{"formula": "the gas-phase dissociative electron attachment e⁻ + 1-C6H12 → CH2CHCH2CH2CH2 + CH3⁻", "case": "parent molecule: 1-hexene", "xc": "CCSD(T)//ωB97X-D3(BJ)", "remark": "not checked against measurements", "thermochemical threshold Eth(0 K) [eV]": 3.71}
{"formula": "gas-phase ion-pair formation e⁻ + Sn(NEtMe)2 → Sn(NEtMe)⁻ + NEtMe⁺ (rearranged) + e⁻", "xc": "ωB97M-V//ωB97X-D3(BJ)", "remark": "not checked against measurements", "thermochemical threshold Eth(0 K) [eV]": 7.08}
{"formula": "dissociative electron ionisation of an isolated PS molecule into P⁺, neutral S and 2 outgoing electrons", "xc": "CCSD(T)//ωB97X-D3(BJ)", "remark": "not checked against measurements", "thermochemical threshold Eth(0 K) [eV]": 14.82}
{"formula": "the gas-phase dissociative electron attachment e⁻ + GaH3(SMe2) → GaH2(SMe2)⁻ (as loosely held pieces) + H", "xc": "CCSD(T)//ωB97X-D3(BJ)", "remark": "not checked against measurements", "thermochemical threshold Eth(0 K) [eV]": 2.66}
{"formula": "gas-phase ion-pair formation e⁻ + Ta(NEtMe) → Ta⁻ + NEtMe⁺ (rearranged) + e⁻", "xc": "PBE0-D3(BJ)//ωB97X-D3(BJ)", "remark": "not checked against measurements; an atom's spin-orbit lowering may be too small", "thermochemical threshold Eth(0 K) [eV]": 8.67}
{"formula": "the gas-phase dissociative electron attachment e⁻ + AlH(NMe2)2 → AlH(NMe2)⁻ + NMe2", "xc": "B2GP-PLYP-D3(BJ)//ωB97X-D3(BJ)", "remark": "not checked against measurements", "thermochemical threshold Eth(0 K) [eV]": 2.97}
{"formula": "the gas-phase dissociative ionization e⁻ + CoCl3 → CoCl2 + Cl⁺ + 2 e⁻", "xc": "CCSD(T)//ωB97X-D3(BJ)", "remark": "not checked against measurements; a large triples correction", "thermochemical threshold Eth(0 K) [eV]": 14.72}
{"formula": "gas-phase dissociative electron attachment e⁻ + SnEt2Cl → SnEtCl⁻ + C2H5", "xc": "ωB97M-V//ωB97X-D3(BJ)", "remark": "not checked against measurements", "thermochemical threshold Eth(0 K) [eV]": 0.01}
{"formula": "dissociative electron ionisation of an isolated LaS molecule (products: La, S⁺, 2 e⁻)", "xc": "r2SCAN-D4//ωB97X-D3(BJ)", "remark": "not checked against measurements; includes a large, rough spin-orbit shift; an atom's spin-orbit lowering may be too small", "thermochemical threshold Eth(0 K) [eV]": 16.08}
{"formula": "gas-phase dissociative electron attachment e⁻ + AlMe2Et → AlMeEt⁻ + CH3", "xc": "B2GP-PLYP-D3(BJ)//ωB97X-D3(BJ)", "remark": "not checked against measurements", "thermochemical threshold Eth(0 K) [eV]": 2.58}
{"formula": "gas-phase dissociative electron attachment e⁻ + SiMeI2 → SiI2 + CH3⁻", "xc": "CCSD(T)//ωB97X-D3(BJ)", "remark": "not checked against measurements", "thermochemical threshold Eth(0 K) [eV]": 2.03}
{"formula": "gas-phase dissociative ionization e⁻ + GaCl3(thf) → GaCl3 + THF⁺ + 2 e⁻", "case": "thf: tetrahydrofuran", "xc": "r2SCAN-D4//ωB97X-D3(BJ)", "remark": "not checked against measurements", "thermochemical threshold Eth(0 K) [eV]": 10.13}
{"formula": "gas-phase dissociative ionization e⁻ + Zr(OEt)4 → Zr(OEt)3⁺ + OEt + 2 e⁻", "xc": "B2GP-PLYP-D3(BJ)//ωB97X-D3(BJ)", "remark": "not checked against measurements; a structure keeps a stray imaginary mode", "thermochemical threshold Eth(0 K) [eV]": 10.60}
{"formula": "gas-phase dissociative electron attachment e⁻ + Ta(NtBu)Cl3 → TaCl3 + NtBu⁻", "xc": "B2GP-PLYP-D3(BJ)//ωB97X-D3(BJ)", "remark": "not checked against measurements; a ground state's spin is unsure", "thermochemical threshold Eth(0 K) [eV]": 6.40}
{"formula": "the gas-phase dissociative ionization e⁻ + Ta(O)H → TaH⁺ + O + 2 e⁻", "xc": "PBE0-D3(BJ)//ωB97X-D3(BJ)", "remark": "not checked against measurements; a ground state's spin is unsure", "thermochemical threshold Eth(0 K) [eV]": 15.20}
{"formula": "the gas-phase dissociative ionization e⁻ + Hf(NHMe)4 → Hf(NHMe)3 + NHMe⁺ (rearranged) + 2 e⁻", "xc": "r2SCAN-D4//ωB97X-D3(BJ)", "remark": "not checked against measurements", "thermochemical threshold Eth(0 K) [eV]": 10.20}